Simulation summary

Calculations on a sheet of Sb2SeTe2 with PBE+D3(BJ) (remark: doubtful) yield a CBM depth below vacuum of 4.03 eV.

With PBE+D3(BJ), we obtain for a 2D sheet of BiSbTe3 (bilayer, 180° twist, Te on top of Bi) (remark: doubtful) a CBM depth below vacuum of 4.37 eV.

Calculations on a 2D sheet of TiSe2 (bilayer, parallel stacking, Se over Ti) with PBE+D3(BJ) (remark: doubtful) yield a CBM depth below vacuum of 5.77 eV.

With PBE+D4, we obtain for a 2D sheet of GaS (parallel-stacked bilayer, S on top of S) a CBM depth below vacuum of 3.81 eV.

Calculations on a sheet of GeBi2Te4 (two layers, parallel, Te over a deeper Te) with DFT (LDA) yield a CBM depth below vacuum of 4.52 eV.

With revPBE, we obtain for a 2D sheet of InS (bilayer, 180° twist, S above a hollow site) a CBM depth below vacuum of 4.60 eV.

Calculations on a 2D sheet of WS2 (bilayer, 180° twist, S on top of W) with DFT-r2SCAN yield a CBM depth below vacuum of 3.95 eV.

With PBE+D3(BJ), we obtain for a sheet of ZrSSe (two layers, parallel, S over Zr) (remark: doubtful) a CBM depth below vacuum of 5.36 eV.